[r2SCAN with HSE06's shift] a-GeSbTeSe (atomic ratio Ge:Sb:Te:Se = 29:5:59:7) (remark: a learned potential made the glass; this method failed a lab check: Tauc gap, between like materials): theoretical Tauc optical gap = 0.487 eV
[r2SCAN] a-FeCoP (atomic ratio Fe:Co:P = 44:33:23) (remark: a learned potential made the glass): ρ = 7.442 g/cm3, average coordination number = 12.1, average bond length = 2.527 Å, energy of formation ΔEf = -0.155 eV per atom